Crystal, Space group, Functional, Shear modulus G [GPa], Young's modulus of elasticity [GPa], Lateral contraction ratio ν, Calculated density [g/cc], Hydrostatic bulk modulus [GPa], Universal elastic anisotropy (A_U), experiment
LaPdPt₂Ga₂, P-3m1, r²SCAN, 39.8, 108, 0.36, 11.4, 123, 0.75, -
La₂H₅, I4₁/amd, r²SCAN, 42.0, 106, 0.26, 5.30, 72.7, 1.8, -
ScCoNiAl, F-43m, r²SCAN, 83.1, 207, 0.24, 5.79, 134, 0.10, -
TeO3, Pnma, r²SCAN, 113, 257, 0.14, 6.18, 116, 2.5, TeO3 (α): density 5.07 g/cm³
Ca₃Cu₃(AsO₄)₄, P2₁/c, r²SCAN, 37.2, 93.4, 0.26, 4.19, 61.5, 0.41, -
Ca₂Pt₂In₃Ge, Cm, r²SCAN, 38.9, 100, 0.29, 8.52, 76.8, 0.60, -
LiCd₂GaSe₄, I-4, r²SCAN+rVV10, 17.2, 46.0, 0.34, 5.05, 47.3, 0.93, -
ScGe₂, Cmcm, r²SCAN, 60.0, 146, 0.22, 5.72, 83.2, 0.52, -